Calculations on monoclinic ordered ZrTe0.25S0.25Se1.5 (space group Pm) with r2SCAN+D3(BJ) yield a lattice constant a of 6.573 Å, a lattice constant b of 3.798 Å, a lattice constant c of 12.67 Å, a density of 5.242 g/cm³, a mean distance to the nearest neighbour of 2.669 Å and a β of the conventional cell of 90.05 °.